First-principles data

According to PBEsol ΔSCF on r²SCAN+rVV10 geometries, a surface Ir atom (bonded to 9 Ir, and to Cl of the adsorbate; level with the adsorbate-free surface's top heavy atom; one of 6 alike) beside reacted SnCl4 (split into Cl3Sn (on Ir) and Cl (on Ir)) on clean Ir(111) (surface concentration Γ = 0.98 nm⁻²) (remark: its lab check passed, but had no case like this; other products may be lower) has an Ir 4f7/2 binding energy (referenced to the Fermi level, calibrated to one measured line) of 60.49 eV and an iridium 4f7/2 core-electron binding energy shift (ΔCEBE) from the same level in the substrate of -0.32 eV.